Calculated properties

Compound  Space group  Case  Theory  Remark  Result
α-aluminium oxide  R-3c  Mo_{i} center, in its lowest form at each charge  r²SCAN  the supercell may bias an open shell's anisotropy; not checked against measurements  biaxial strain coefficient of the formation energy ((001) plane, tensile strain positive) in charge state +2, Fermi energy at the valence-band maximum -279 meV/%; strain sensitivity of the charged-state formation energy at the VBM, q = +2, uniaxial tensile stress along [100], signed per unit tensile strain -98 meV/%
ferroelectric orthorhombic hafnium dioxide  -  Mg_{Hf}-V_{O}, in its lowest form at each charge  HSE  the supercell may bias an open shell's anisotropy; not checked against measurements  biaxial strain coefficient of the formation energy ((001) plane, tensile strain positive) in charge state -1, Fermi energy at the valence-band maximum 32 meV/%; strain sensitivity of the charged-state formation energy at the VBM, q = -1, uniaxial tensile stress along [100], signed per unit tensile strain 39 meV/%